Hf4Ru7Si6 (Im-3m), neutral V_Hf, 34-atom cell
functional: LAK
near-Fermi-level density of states (DOS, window half-width ≈ 0.4 eV): 0.614 states/eV per atom

Mg2Ir3Zn3 (Amm2), neutral Zn vacancy (12-fold site), 24-atom cell
functional: HISS
near-Fermi-level density of states (DOS, window half-width ≈ 0.4 eV): 0.430 states/eV per atom

Ag8Sn3 (C2/m), Sb_Sn (next to 11 Ag and 1 Sn), 1 in 9
functional: v2-sregTM
near-Fermi-level density of states (DOS, window half-width ≈ 0.4 eV): 0.314 states/eV per atom

Mg4IrPtAl2 (P-6m2), Ag_Pt, 1 in 4
functional: DFT (PBEsol)
near-Fermi-level density of states (DOS, window half-width ≈ 0.4 eV): 0.397 states/eV per atom